DFT results

Formula & Case & Method & Remark & Result \\
\hline
(111) surface of silicon with every outermost atom terminated by a single hydrogen atom & etch step (*Si)GeH2(OH) → *Si(OH) + GeH2(g) (GeH2 leaving), cell area 1.15 nm² & r2SCAN+rVV10 & this method missed its lab check on barriers; the products lie above the transition state; the saddle covers only part of the step & activation barrier 1.21 eV; largest forward energy span between any two states of the reaction profile, including desorption 1.67 eV \\
amorphous SiO2 with 4.1 OH per nm² & reaction Ru(chd)(CO)3 → Ru(chd)(CO)2* + CO (Ru(chd)(CO)3 = tricarbonyl(1,3-cyclohexadiene)ruthenium), 1.45 nm² cell & ωB97M-V//r2SCAN+rVV10 & r2SCAN+rVV10 missed its lab check on barriers; a lower path may exist; one patch of a glass that a learned potential made; the slab has a lower form & activation energy from the adsorbed state 1.55 eV; transition-state energy referenced to the reactants at infinite separation 0.59 eV \\